Simulation summary

BLYP run on LaPdAuGe2, (100) slab, about 9 Å thick, orientation given in the ordered crystal's axes, with copper in place of the outermost gold finished: work function = 3.37 eV
r2SCAN+rVV10 run on CaNi3Si2 in P6/mmm, germanium substitutional on silicon, 1 out of 12 finished: density of states within about 0.4 eV of the Fermi level = 0.535 states/eV per atom
DFT-LDA run on Mg2Zn3STe4 in R3m finished: volume = 27.6 Å³/atom
r2SCAN+rVV10 run on Mo4Se3Te5 in Cm finished: volume = 23.9 Å³/atom